crystal, space group, system, theory, remark, result
L12 MgAg3, -, "single-crystalline, (110) top surface, I ∥ [001], specularity parameter p = 0 at all surfaces", r2SCAN + a Boltzmann size-effect model, not checked against measurements; its bulk resistivity comes from a calculation that missed its lab check, thin-film resistivity at 295 K and 5 nm thickness 11.8 μΩ-cm; thin-film resistivity at 295 K and 10 nm thickness 7.62 μΩ-cm; thin-film resistivity at 295 K and 20 nm thickness 5.31 μΩ-cm
SiCl* → Cl* + Si* on the Si-terminated (111) surface of NiSi2, -, -, rev-vdW-DF2, "the barrier may be too low, as DFT didn't follow the whole path", "Si–Cl distance in the transition state, breaking bond 3.57 Å; magnitude of the TS imaginary frequency with the slab atoms held fixed 59 cm-1; Q_ads^TS (Bader, net) -0.45 e; ΔE_ZPE‡ for the forward reaction -0.02 eV"
transition state of the gas-phase ligand exchange MoCl5 + SiH3N(CH3)2 → Mo(N(CH3)2)Cl4 + SiH3Cl, -, doublet reaction channel, ωB97X-D3(BJ), -, imag. freq. (abs. value) 125 cm-1; total Hirshfeld charge of the reactant 1 fragment 0.02 e; N_α − N_β on the first reactant fragment 1.00
Ta (tantalum), "Im-3m, #229", "interstitial fluorine (F(i)) diffusion, path: the lowest for long-range travel", r2SCAN, the same calculation in PBEsol missed its lab check, "volume of migration, defined as +∂E_m/∂p 1.9 Å3; minimum ∂E_m/∂ε_biax over orientations, (110) plane, tensile strain positive -30 meV/%; rate of change of the diffusion barrier with equibiaxial tensile strain in the (110) plane, highest value over orientations -7 meV/%; lowest (signed) strain coefficient of the migration energy among orientations, under uniaxial tension along [100] -16 meV/%; upper limit over orientations of the slope of hopping barrier versus tensile strain, uniaxial loading along [100] 15 meV/%"
InGaZnO4 quenched into the amorphous state at 3 K ps⁻¹, -, "O atom (bonded to 1 In and 2 Zn; 2.26 Å from the defect) at an O vacancy (charge +2; the missing O was bonded to 1 In, 1 Ga and 2 Zn; nearest metals Zn at 2.1 Å, In at 2.2 Å, Zn at 2.3 Å, Ga at 2.6 Å and Ga at 3.6 Å)", r2SCAN, "not checked against measurements; a learned potential made the glass; includes a lasting rearrangement of the glass; without the cell's charged background, about 0.2 eV higher per unit of positive charge; with the core hole its sign may differ", initial-state O 1s core-level shift (CLS) from the mean O binding energy in the defect-free film -0.10 eV; change in the atom's initial-state O 1s binding energy on introducing the defect 0.16 eV
gaseous Hf(NH2)3(NMe2), -, name: triamido(dimethylamido)hafnium, PBE0-D3(BJ)//ωB97X-D3(BJ), not checked against measurements, ionisation energy (vertical) 7.79 eV; adiabatic ionization energy (AIE) 7.02 eV
"hydroxylated α-Al2O3(0001), with 15.3 bridging OH per nm²", -, "Cl atom (bonded to B; accepting 2 H bonds from O; one of 3 alike) of intact adsorbed BCl3, coverage 0.73 per nm²", PBEsol ΔSCF on r2SCAN+rVV10 geometries, not checked against measurements; a bond of the surface opens, Cl 2p3/2 binding energy shift relative to Cl bonded to B in gas-phase BCl3 -3.28 eV
gas-phase dissociative electron attachment e⁻ + GaMe3(OMe2) → GaMe3⁻ + Me2O, -, -, PBE0-D3(BJ)//ωB97X-D3(BJ), not checked against measurements, thermochemical threshold at 0 K 0.60 eV
Al at the Σ5 (310)[001] symmetric tilt grain boundary in bcc Mo, -, 1.27 solute atoms per nm², PBEsol, the same calculation in r2SCAN missed its lab check, "strongest-binding-site segregation energy, relative to the most stable site in bulk Mo (negative if bound) -0.10 eV"
m-hafnium oxide, -, "ruthenium on the hafnium site (Ru(Hf)), charge +1, spin 3/2, about C1 symmetry, nucleus: O with 3 Hf at 2.06 to 2.12 Å, 2.76 Å from the atom with the most spin", r2SCAN on HSE06 geometries, in a test radical the isotropic part was over 25% off the all-electron value, ¹⁷O isotropic hyperfine coupling constant -3.43 MHz; ¹⁷O axial hyperfine parameter b with A∥ = a + 2b -2.08 MHz
the gas-phase dissociative ionization e⁻ + acac → CH3CCHC(O)CH3 + O⁺ + 2 e⁻, -, parent molecule: the neutral radical of the acetylacetonato ligand, CCSD(T)//ωB97X-D3(BJ), not checked against measurements, thermochemical threshold at 0 K 18.88 eV
fluorinated β-Ga2O3 (010) surface with an F coverage of 11.6 nm⁻², -, "ligand transfer F* + GeCl4 → Cl* + GeFCl3, which hands Cl to a top Ga atom (originally bonded to 3 F and 2 O), simulation cell with a 1.37 nm² cross-section parallel to the surface", ωB97M-V//r2SCAN+rVV10, "r2SCAN+rVV10 missed its lab check on barriers; the ligand ends on another atom; the surface is metastable, as it has a lower form", "overall energy barrier, desorption included (largest energy rise from any state to any later state) 0.53 eV"